We ran r²SCAN on SrBaC4 (space group C2/m) (2 + 2 superlattice) and found that its average volume per atom is 21.4 Å³ per atom.

When CuIrTi2Zr2 (space group P4/mmm) (1 + 1 superlattice) is calculated with TM, the density of electronic states g(E) within roughly 0.4 eV on either side of the Fermi level is 0.688 states/eV per atom.

When 1T-TiS2 (space group P-3m1) is calculated with HSE06+D3, the calculated E_g is 0.56 eV. Experiment gives it a band gap of 0.2 eV (approximate, degenerate semiconductor).

We ran PBEsol on AuRhTa (space group I4mm) and found that its density of electronic states g(E) within roughly 0.4 eV on either side of the Fermi level is 0.550 states/eV per atom.